Q: What does DFT-r2SCAN give for vacancy-assisted cobalt migration in Ru₂Al₃ [I4/mmm] (substitutional on the Al site, paired with V_Al)?
A: The Bader charge of Co (in the lowest state) is -0.42 e, the magnetic moment of Co (in the lowest state) is 1.93 μB, the relaxation volume (in the lowest state) is -8.8 Å³, the shortest Co-Ru distance (in the lowest state) is 2.49 Å and the shortest Co-Al distance (in the lowest state) is 2.57 Å.

Task: estimate the DFT-r2SCAN result for an Co atom inserted into amorphous WO₃ (charge state +2, averaged over the lowest-energy site in each cell) (remark: a learned potential made the glass).
Answer: Bader charge of Co 1.50 e and net spin moment 3 μB